{"compound": "Pca2₁ Hf₀.₅Zr₀.₅O₂ with 6.25% Ti on the cation sites", "system": "one Hf₁₅Zr₁₅Ti₂O₆₄ quasi-random supercell as a single-domain (001) film, equibiaxial strain of -2%, Voigt axes set with 1 on the long axis and 3 on the polarization vector counted from the fluorite structure", "method": "r²SCAN", "remark": "not checked against measurements", "clamped-film piezoelectric coefficient d33,f along the film normal [pm/V]": -1.80}
{"compound": "rhombohedral YOF", "system": "Cu interstitial (Cuᵢ)", "method": "HSE", "remark": "a lower state may be missing; less sure for a partly filled d or f shell; the carriers may be the host's own; a charge may not be stable; the host's gap may be too narrow; this method missed its lab check", "E(3+/2+) - E_VBM [eV]": 0.35, "E_CBM - E(3+/2+) [eV]": 6.28}
{"compound": "gas-phase dissociative electron attachment e⁻ + Ta(O)Me2 → TaMe2 + O⁻", "method": "ωB97M-V//ωB97X-D3(BJ)", "remark": "not checked against measurements", "reaction threshold energy from thermochemistry at 0 K [eV]": 6.66}
{"compound": "zinc-blende GeSi", "system": "Sb incorporated on the Ge sublattice (Sb_Ge), growth conditions chosen to minimise the dopant's formation energy, chemical potentials of 0 eV (Sb) and 0 eV (Ge) referenced to the elements", "method": "r2SCAN with HSE06 band edges + a hydrogenic model with r2SCAN's band mass", "remark": "not checked against measurements", "defect formation energy at the valence band maximum (q = 0) [eV]": 1.35}
{"compound": "α-quartz GeO₂", "space_group": "P3₁21, no. 152", "system": "Ge vacancy (V_Ge), q = -1, S = 1/2, approximately C1 symmetry", "method": "DD-PBE0 on HSE06 geometries", "remark": "this charge is never the stable one", "total spin-up minus spin-down population of the Ge atoms [electrons]": -0.01, "total spin-up minus spin-down population of the O atoms [electrons]": 1.01}
{"compound": "gas-phase dissociation PH2(NMe2) → PH2 + NMe2", "method": "r2SCAN-D4//ωB97X-D3(BJ)", "remark": "not checked against measurements", "bond dissociation energy (BDE) at 0 K [eV]": 2.47}
{"compound": "monoclinic HfO2", "space_group": "P21/c", "system": "Si on Hf's site next to interstitial N, in its lowest form at each charge", "method": "HSE", "remark": "the supercell may bias an open shell's anisotropy; a charge isn't stable at this strain; not checked against measurements", "CTL (+2/+1) referenced to the valence band edge, +2% in-plane biaxial strain on (001) [eV]": 2.625}
{"compound": "BuOH adsorbed on dried amorphous SiO2, with strained, exposed Si and 1.4 free OH per nm²", "system": "non-dissociative adsorption, θ = 0.69 nm⁻²", "method": "HSE06-D3//r2SCAN+rVV10", "remark": "the same calculation in r2SCAN+rVV10 missed its lab check; one small patch, and a learned potential made the glass; the surface is metastable, as it has a lower form", "adsorption energy, negative when adsorption is favourable [eV]": -1.59}
{"compound": "MoCl₅ on clean Ru(0001)", "system": "non-dissociative adsorption, θ = 0.99 nm⁻²", "method": "r2SCAN+rVV10", "shortest interfacial Mo-Ru bond, adsorbate Mo to substrate Ru [Å]": 2.46, "shortest interfacial Cl-Ru bond, adsorbate Cl to substrate Ru [Å]": 2.39, "largest Mo-Cl bond length change, adsorbed minus free molecule [Å]": 0.350}
{"compound": "Ta2N", "space_group": "P-3m1", "system": "randomly placed C atoms on N sites, 12.1 per 100 lattice sites, or 36% of the N sites", "method": "LDA on PBEsol geometries", "density of states at the Fermi level [states/(eV atom)]": 0.36}
{"compound": "amorphous In-Ga oxide (In:Ga = 3:1)", "system": "O atom (bonded to 3 In and 1 Ga; 3.52 Å from the defect) at interstitial H (charge -1; as a hydroxyl; nearest metals In at 2.4 Å, In at 2.5 Å, In at 2.6 Å, Ga at 2.9 Å and In at 2.9 Å)", "method": "LAK on r2SCAN geometries", "remark": "such values missed their lab check; a learned potential made the glass; it may ionize in a larger cell; metals trap two of the electrons, and in HSE06 such forms are almost never as stable as charge +1; the sign means little, as η is near 1", "¹⁷O quadrupolar coupling constant C_Q [MHz]": -1.84}
{"compound": "O vacancy in the vicinity of the a-In₃GaZn₂O₈/a-Al₂O₃ interface", "system": "5.2 Å into the a-Al₂O₃ from interface 1", "method": "TASK", "remark": "one site in one model; one charge is only metastable; a nearby site is lower; a lower state of another sort isn't counted; a lower structure may be missing; the same calculation in HSE06 missed its lab check", "ε(+2/+1) − E_VBM, a-In₃GaZn₂O₈ [eV]": 3.00, "ε(+2/0) − E_VBM, a-In₃GaZn₂O₈ [eV]": 2.81}
{"compound": "bare Mo(110) versus amorphous Si3N4 with 4.3 NH2 and 4.3 NH per nm²", "system": "initial uptake of MoCl5 after the inhibitor methanesulfonic acid (100 Pa; a layer with a one-molecule gap in each cell wherever it stays), precursor at 10 Pa", "method": "transition-state theory on rev-vdW-DF2//r2SCAN+rVV10 (no better than guessing on published processes)", "remark": "this method missed its lab check on sticking probabilities; first steps on ideal surfaces, not a film's selectivity; one patch of a glass that a learned potential made; the slab has a lower form; this approach missed its lab check on selectivity; uptake on Mo(110) is rough; uptake on Si3N4 is rough", "orders of magnitude by which uptake on Mo(110) is faster than on Si₃N₄ at 250 °C": 6.5, "orders of magnitude by which uptake on Mo(110) is faster than on Si₃N₄ at 400 °C": 5.6}
{"compound": "low-density non-crystalline InGaZnO₄ (mass density 5.53 g/cm³)", "system": "In atom (bonded to 5 O; 3.73 Å from the defect) at interstitial H (charge -1; as H on metal; nearest metals Zn at 1.7 Å, Zn at 1.7 Å, Ga at 3.3 Å, Zn at 3.5 Å and In at 3.7 Å)", "method": "HSE06 on r2SCAN geometries", "remark": "such values missed their lab check, which had only other elements; a learned potential made the glass; usually not the lowest form at this charge; the sign means little, as η is near 1", "¹¹⁵In nuclear quadrupole coupling constant (C_Q) [MHz]": -167}
{"compound": "OH elimination from gaseous RuF₂(OH)⁺ yielding RuF₂⁺", "method": "ωB97M-V//ωB97X-D3(BJ)", "remark": "not checked against measurements", "ΔE_diss(0 K) [eV]": 2.90}
{"compound": "GaN (wurtzite), In content 8.33% of cation sites", "system": "(0001) film, 0% biaxial strain, one Ga₄₄In₄N₄₈ SQS", "method": "GGA-PBEsol", "remark": "the same calculation in r2SCAN+rVV10 missed its lab check", "ordinary component of the high-frequency dielectric tensor, E ⊥ c": 6.06, "high-frequency dielectric constant parallel to the c axis": 6.25}
{"compound": "gas-phase dissociative ionization e⁻ + HfCpMe2 → HfCpMe⁺ + CH3 + 2 e⁻", "method": "PBE0-D3(BJ)//ωB97X-D3(BJ)", "remark": "not checked against measurements", "reaction threshold energy from thermochemistry at 0 K [eV]": 9.03}
{"compound": "hexagonal BN", "system": "B vacancy (V_B), at the measured lattice, charge -2, spin 1/2, about Cs symmetry, nucleus: B with 3 N at 1.44 to 1.46 Å, 3.8 Å from the atom with the most spin, mean of 2 alike", "method": "HSE", "remark": "in a test radical the isotropic part was over 25% off the all-electron value", "isotropic component of the boron-11 hyperfine interaction [MHz]": 4.75, "A_dip(¹¹B) (A∥ = A_iso + 2A_dip) [MHz]": 0.71}
{"compound": "CoSi₂(111) (bare, Si-Co-Si termination)", "system": "Cl atom (bonded to S; one of 2 alike) of intact adsorbed SOCl2, coverage = 0.91/nm2", "method": "r2SCAN+rVV10", "remark": "at best metastable, as a reacted form is lower", "Cl-S bond distance [Å]": 2.13, "height relative to the topmost heavy atom of the surface before adsorption [Å]": 2.8}
{"compound": "MoSi₂", "space_group": "I4/mmm, no. 139", "system": "free-standing 0.59 nm thick (101) film, slab of 6 atomic layers cleaved to leave Si 0.99 Å above the underlying Mo plane on each face, upper face carrying an ordered array of 7.4 H adatoms per nm²", "method": "RPBE on rescaled r2SCAN geometries", "remark": "this method missed its lab check on elements' work functions", "(Φ_top + Φ_bottom)/2 [eV]": 4.59}
{"compound": "bare TiN(100)", "system": "C atom (in C5H5Ru; bonded to H, 2 C and Ru; one of 5 alike) of the adsorbed product of the step RuCp2 → Ru(C5H5)* + C5H5*, coverage 0.86 per nm²", "method": "PBEsol ΔSCF on r2SCAN+rVV10 geometries", "remark": "not checked against measurements; the product may have lower forms", "chemical shift of the carbon 1s binding energy relative to C with one H, 2 C and one Ru as neighbours in ruthenocene vapour, with the surface's pre-adsorption work function added [eV]": -2.49}
{"compound": "Si on In's site near the interface of amorphous HfO2 on amorphous In2O3", "system": "3.1 Å into the amorphous In2O3 from interface 1", "method": "HISS", "remark": "one site in one model; includes a wider rearrangement of the stack; the same calculation in HSE06 missed its lab check", "ε(+3/+1) − E_VBM, a-In₂O₃ [eV]": 1.84}
{"compound": "NiAl", "space_group": "Pm3̄m, no. 221", "system": "under uniaxial tension along [100], all other stress components relaxed", "method": "r²SCAN", "remark": "past the first instability in r2SCAN", "true stress at 40% tensile strain [GPa]": 33.1, "true stress at 42.5% tensile strain [GPa]": 35.8, "true stress at 45% tensile strain [GPa]": 38.1, "true stress at 47.5% tensile strain [GPa]": 40.0, "true stress at 50% tensile strain [GPa]": 41.7, "true stress at 52.5% tensile strain [GPa]": 42.9}
{"compound": "second transition state in the aqueous cleavage of the B-O bond of [B(OH)2F-OSiH3]⁻ (a cluster model of borosilicate glass) by water", "system": "3 further explicit waters, in pure water, dissociative path; at this point: B-O forms", "method": "ωB97M-V/SMD//B3LYP-D4", "net atomic charge of the boron centre from intrinsic atomic orbitals [e]": 0.98, "net atomic charge of the leaving O from IAO population analysis [e]": -1.04, "B-O Wiberg bond order (forming bond)": 0.29}
{"compound": "gas-phase reaction Fe(CO)5 → Fe(CO)4 + CO", "method": "PBE0-D3(BJ)", "remark": "this method missed its lab check; a ground state's spin is unsure", "bond-breaking enthalpy at 298 K [kJ/mol]": 157.1, "ΔS_rxn at 298 K and 1 bar [J/(mol K)]": 186}
{"compound": "AlH(CH₃)₂I + TaI₄ → Ta(CH₃)I₄ + AlH(CH₃)I reaction with all species adsorbed on Al-terminated Al₃Ta(110)", "method": "optB88-vdW//rev-vdW-DF2", "remark": "the same calculation in rev-vdW-DF2 missed its lab check; a lower path, on which other bonds change too, may exist; no saddle, as the path falls straight to the products", "barrier along the proposed path, relative to the separately adsorbed reactants [eV]": 1.70}
{"compound": "gas-phase dissociation GaCl3(NHMe2) → GaCl3 + HNMe2", "method": "PBE0-D3(BJ)//ωB97X-D3(BJ)", "remark": "not checked against measurements", "bond dissociation energy (BDE) at 0 K [eV]": 1.60}
{"compound": "fluorinated (101̄0)-oriented wurtzite ZnO, fluorine areal density 11.9×10¹⁴ cm⁻²", "system": "reaction Zn(OCH3)* + F* → Zn vacancy + ZnF(OCH3)(g) at a top Zn atom (originally bonded to 4 F and 1 O), in-plane supercell area: 1.34 nm2", "method": "RPBE//r2SCAN+rVV10", "remark": "not checked against measurements; the surface is metastable, as it has a lower form", "E_des(etch product) [eV]": 1.60}
{"compound": "O vacancy in the vicinity of the a-InGaZnO₄/a-Al₂O₃ interface", "system": "within a-Al₂O₃, 3.1 Å beyond interface 2, first shell of 3 Al", "method": "HSE", "remark": "one site in one model; one charge is only metastable; not converged with the cell's size; a lower structure may be missing; this method missed its lab check", "ε(+2/+1) − E_VBM, a-InGaZnO₄ [eV]": 4.20, "trap level (+2/+1) below EC of a-InGaZnO₄ [eV]": -1.58, "ε(+2/+1) − E_VBM, a-Al₂O₃ [eV]": 3.96, "trap level (+2/+1) below EC of a-Al₂O₃ [eV]": 1.48, "ε(+2/0) − E_VBM, a-InGaZnO₄ [eV]": 3.87, "trap level (+2/0) below EC of a-InGaZnO₄ [eV]": -1.25}
{"compound": "adsorbed Rh(CO)₄ on Rh(111) with preadsorbed CO at 4.0 per nm²", "system": "periodic surface cell of 1.01 square nanometres", "method": "r2SCAN+rVV10//rev-vdW-DF2", "remark": "the same calculation in rev-vdW-DF2 missed its lab check on clean surfaces; a ligand is bound by another atom than usual; the slab's lower magnetic state isn't used", "formation energy (reference phases: Rh(s), CH₄(g), H₂O(g), H₂(g)) [eV]": 5.31, "adsorption energy relative to that on the clean surface (positive = destabilized) [eV]": 0.17}
{"compound": "the gas-phase dissociative ionization e⁻ + TaO(OH)3 → TaO(OH)2 + OH⁺ + 2 e⁻", "method": "ωB97M-V//ωB97X-D3(BJ)", "remark": "not checked against measurements", "reaction threshold energy from thermochemistry at 0 K [eV]": 18.47}
{"compound": "the aqueous cleavage of the Si-Si bond of SiH2(SiH3)-SiH3 (a cluster model of silicon) by HF", "system": "no further explicit waters, etchant at 1 mol/L, direct path with no adduct", "method": "LC-ωPBE-D3(BJ)/SMD//B3LYP-D4", "remark": "this method missed its lab check", "ΔG‡ at 25 °C (maximum rise in G from the reactants or any prior minimum) [kJ/mol]": 191.7, "log10 of the per-bond transition state theory rate in s⁻¹ at 25 °C in 1 M etchant": -20.8}